Computed values

Q: What does r2SCAN give for hexagonal Sr2Ca3Ga5Si5 [#187]?
A: The absorption cross section per particle volume (C_abs/V) for a small sphere immersed in water, 400 to 700 nm is 13 μm²/μm³ and the absorption cross section per particle volume (C_abs/V) for a small sphere immersed in water, 700 to 1350 nm is 9.6 μm²/μm³.

Q: What does r2SCAN+rVV10 give for orthorhombic La2GaSe [#63]?
A: The absorption cross section per particle volume (C_abs/V) for a small sphere immersed in water, 400 to 700 nm is 24 μm²/μm³ and the absorption cross section per particle volume (C_abs/V) for a small sphere immersed in water, 700 to 1350 nm is 9.7 μm²/μm³.

Task: estimate the r2SCAN result for tetragonal CuAl2 [#139].
Answer: absorption cross section per particle volume (C_abs/V) for a small sphere immersed in water, 400 to 700 nm 8.4 μm²/μm³ and absorption cross section per particle volume (C_abs/V) for a small sphere immersed in water, 700 to 1350 nm 0.88 μm²/μm³

Q: What does r2SCAN give for tetragonal W6MoCr [#123]?
A: The absorption cross section per particle volume (C_abs/V) for a small sphere immersed in water, 400 to 700 nm is 9.9 μm²/μm³ and the absorption cross section per particle volume (C_abs/V) for a small sphere immersed in water, 700 to 1350 nm is 4.6 μm²/μm³.

Task: estimate the r2SCAN result for Mg4Al5 [P63/mmc].
Answer: absorption cross section per particle volume (C_abs/V) for a small sphere immersed in water, 400 to 700 nm 7.6 μm²/μm³ and absorption cross section per particle volume (C_abs/V) for a small sphere immersed in water, 700 to 1350 nm 2.3 μm²/μm³

Task: estimate the r2SCAN result for tetragonal TiRh2Pt [#123].
Answer: absorption cross section per particle volume (C_abs/V) for a small sphere immersed in water, 400 to 700 nm 6.2 μm²/μm³ and absorption cross section per particle volume (C_abs/V) for a small sphere immersed in water, 700 to 1350 nm 2.5 μm²/μm³

Task: estimate the r2SCAN result for orthorhombic Zr3Ni3Zn [#63].
Answer: absorption cross section per particle volume (C_abs/V) for a small sphere immersed in water, 400 to 700 nm 16 μm²/μm³ and absorption cross section per particle volume (C_abs/V) for a small sphere immersed in water, 700 to 1350 nm 4.8 μm²/μm³

Task: estimate the r2SCAN result for orthorhombic Ca5MgAg6 [#71].
Answer: absorption cross section per particle volume (C_abs/V) for a small sphere immersed in water, 400 to 700 nm 45 μm²/μm³ and absorption cross section per particle volume (C_abs/V) for a small sphere immersed in water, 700 to 1350 nm 4.0 μm²/μm³

Q: What does r2SCAN give for TaFe2Ir [P4/mmm]?
A: The absorption cross section per particle volume (C_abs/V) for a small sphere immersed in water, 400 to 700 nm is 11 μm²/μm³ and the absorption cross section per particle volume (C_abs/V) for a small sphere immersed in water, 700 to 1350 nm is 4.0 μm²/μm³.

Task: estimate the r2SCAN result for Y4In2CN [P-3m1].
Answer: absorption cross section per particle volume (C_abs/V) for a small sphere immersed in water, 400 to 700 nm 26 μm²/μm³ and absorption cross section per particle volume (C_abs/V) for a small sphere immersed in water, 700 to 1350 nm 6.9 μm²/μm³

Task: estimate the r2SCAN result for tetragonal NdNi2As2 [#139].
Answer: absorption cross section per particle volume (C_abs/V) for a small sphere immersed in water, 400 to 700 nm 20 μm²/μm³ and absorption cross section per particle volume (C_abs/V) for a small sphere immersed in water, 700 to 1350 nm 5.7 μm²/μm³

Q: What does r2SCAN give for monoclinic Mg3Pd2Ag2 [#12]?
A: The absorption cross section per particle volume (C_abs/V) for a small sphere immersed in water, 400 to 700 nm is 36 μm²/μm³ and the absorption cross section per particle volume (C_abs/V) for a small sphere immersed in water, 700 to 1350 nm is 1.8 μm²/μm³.

Q: What does r2SCAN give for cubic NbWMo2 [#216]?
A: The absorption cross section per particle volume (C_abs/V) for a small sphere immersed in water, 400 to 700 nm is 10 μm²/μm³ and the absorption cross section per particle volume (C_abs/V) for a small sphere immersed in water, 700 to 1350 nm is 3.7 μm²/μm³.

Task: estimate the r2SCAN result for tetragonal Y2IrCuC [#123].
Answer: absorption cross section per particle volume (C_abs/V) for a small sphere immersed in water, 400 to 700 nm 17 μm²/μm³ and absorption cross section per particle volume (C_abs/V) for a small sphere immersed in water, 700 to 1350 nm 8.0 μm²/μm³

Task: estimate the r2SCAN result for tetragonal La2YRh4Ge3 [#115].
Answer: absorption cross section per particle volume (C_abs/V) for a small sphere immersed in water, 400 to 700 nm 13 μm²/μm³ and absorption cross section per particle volume (C_abs/V) for a small sphere immersed in water, 700 to 1350 nm 6.5 μm²/μm³

Q: What does r2SCAN give for TiNi4Ga [C2/m]?
A: The absorption cross section per particle volume (C_abs/V) for a small sphere immersed in water, 400 to 700 nm is 11 μm²/μm³ and the absorption cross section per particle volume (C_abs/V) for a small sphere immersed in water, 700 to 1350 nm is 5.2 μm²/μm³.